[HSE06 at r2SCAN's lattice] 4H-SiC, oxygen in an interstitial position complexed with an oxygen-on-carbon substitution, 4H host, defect with charge +2 and Cs point-group symmetry: bond length O-C (at the defect) = 1.440 Å, mean distance from O to 3 Si neighbours (for the defect's O nearest to Si) = 1.811 Å
[r2SCAN+rVV10] α-cristobalite SiO2(101) surface with 4.9 single silanol groups per nm², O atom (in C2H7HfO2S; bonded to C and Hf; one of 2 alike) of the adsorbed product of the step O-Hf(OMe)3* + H2S → O-Hf(OMe)2(SH)* + MeOH (earlier: Hf(OMe)4 monomer binds at O-H and loses OMe as MeOH), adsorbed at a surface density of 0.61 × 10¹⁴ per cm² (remark: the product may have lower forms): bond length O-C = 1.40 Å, bond length O-Hf = 1.88 Å, height above the adsorbate-free surface's top heavy atom = 2.5 Å
[r2SCAN+rVV10] Mo(110) surface with a 1/2 ML (2×1) oxygen overlayer in threefold sites, O atom (bonded to C) of intact adsorbed tricarbonyl(2,3-dimethylbutadiene)ruthenium, adsorbed at a surface density of 0.89 × 10¹⁴ per cm² (remark: at best metastable, as a reacted form is lower): bond length O-C = 1.14 Å, height above the adsorbate-free surface's top heavy atom = 2.9 Å
[r2SCAN+rVV10] β-Si3N4(0001) with 6.0 NH2 and 6.0 NH per nm², O atom (in C3H9AlNO; bonded to C and Al; accepting 2 H bonds from N) of the adsorbed product of the step N-AlMe(OiPr)* + NH3 → N-Al(NH2)(OiPr)* + CH4 (earlier: AlMe2(OiPr) monomer binds at N-H and loses Me as CH4), coverage 0.67 per nm² (remark: the product may have lower forms): bond length O-C = 1.43 Å, bond length O-Al = 1.79 Å, shortest hydrogen-bond length from H to its acceptor (accepted from N) = 1.90 Å, height above the adsorbate-free surface's top heavy atom = 0.7 Å
[r2SCAN+rVV10] H–Si(100)(2×1) with one Si–H bond per dimer atom, O atom (in CO; bonded to C) of reacted CO (inserted into a surface Si-Si bond), adsorbed at a surface density of 0.85 × 10¹⁴ per cm² (remark: other products may be lower): bond length O-C = 1.21 Å, height above the adsorbate-free surface's top heavy atom = 2.3 Å
[r2SCAN+rVV10] Ru(0001) with one fcc-bound H atom per top-layer Ru atom, O atom (in CH3O; bonded to C, and to 3 Ru of the surface) of reacted HCHO (turned into CH3O (with H from the slab, on Ru)), adsorbed at a surface density of 0.99 × 10¹⁴ per cm² (remark: other products may be lower): bond length O-C = 1.42 Å, shortest bond length O-Ru (to the surface) = 2.13 Å, longest bond length O-Ru (to the surface) = 2.14 Å, height above the adsorbate-free surface's top heavy atom = 1.5 Å
[r2SCAN+rVV10] clean α-Al2O3(0001), O atom (bonded to C and Ti, and to Al of the surface; one of 3 alike) of intact adsorbed Ti(OiPr)4, adsorbed at a surface density of 0.73 × 10¹⁴ per cm²: bond length O-C = 1.44 Å, bond length O-Ti = 2.07 Å, bond length O-Al (to the surface) = 1.79 Å, height above the adsorbate-free surface's top heavy atom = 1.9 Å
[r2SCAN+rVV10] pristine CoSi2(111) terminated by a complete Si–Co–Si triple layer, O atom (bonded to C and Al, and to Si of the surface) of intact adsorbed AlMe2(OiPr), adsorbed at a surface density of 0.91 × 10¹⁴ per cm² (remark: at best metastable, as a reacted form is lower): bond length O-C = 1.48 Å, bond length O-Al = 1.91 Å, bond length O-Si (to the surface) = 1.73 Å, height above the adsorbate-free surface's top heavy atom = 1.7 Å
[r2SCAN+rVV10] GaN(10-10) (clean surface), O atom (bonded to C, and to Ga of the surface) of intact adsorbed acetic acid, adsorbed at a surface density of 1.01 × 10¹⁴ per cm² (remark: at best metastable, as a reacted form is lower): bond length O-C = 1.41 Å, bond length O-Ga (to the surface) = 1.85 Å, height above the adsorbate-free surface's top heavy atom = 1.7 Å
[r2SCAN+rVV10] pristine iridium (111) substrate, O atom (in CO; bonded to C; one of 2 alike) of reacted Mo(CO)6 (split into C4MoO4 (on Ir) and 2 × CO (on Ir)), adsorbed at a surface density of 0.98 × 10¹⁴ per cm² (remark: other products may be lower): bond length O-C = 1.15 Å, height above the adsorbate-free surface's top heavy atom = 3.2 Å